Simulation summary

Task: estimate the DFT-PBEsol result for V$_{5}$Mo$_{4}$Rh (No. 123).
Answer: C$_{33}$ 415.6 GPa, C$_{44}$ 59.07 GPa, Poisson's ratio (Voigt–Reuss–Hill average) 0.354, aggregate compressional wave velocity V$_{P}$ 6.277 km/s, aggregate shear-wave velocity V$_{S}$ 2.986 km/s and Debye temperature from elastic constants 416.1 K

Task: estimate the DFT-PBEsol result for CoNiW$_{2}$P$_{4}$ (No. 164).
Answer: C$_{33}$ 427.3 GPa, C$_{44}$ 172.9 GPa, Poisson's ratio (Voigt–Reuss–Hill average) 0.259, aggregate compressional wave velocity V$_{P}$ 6.464 km/s, aggregate shear-wave velocity V$_{S}$ 3.686 km/s and Debye temperature from elastic constants 518.5 K

Task: estimate the DFT-PBEsol result for Hf5In (P-62m).
Answer: C$_{33}$ 202.4 GPa, C$_{44}$ 56.86 GPa, Poisson's ratio (Voigt–Reuss–Hill average) 0.276, aggregate compressional wave velocity V$_{P}$ 3.851 km/s, aggregate shear-wave velocity V$_{S}$ 2.144 km/s and Debye temperature from elastic constants 256.1 K

Q: What does DFT-PBEsol give for Nb$_{6}$FeAs$_{2}$ (No. 189)?
A: The C$_{33}$ is 299.5 GPa, the C$_{44}$ is 87.13 GPa, the Poisson's ratio (Voigt–Reuss–Hill average) is 0.315, the aggregate compressional wave velocity V$_{P}$ is 6.061 km/s, the aggregate shear-wave velocity V$_{S}$ is 3.152 km/s and the Debye temperature from elastic constants is 415.4 K.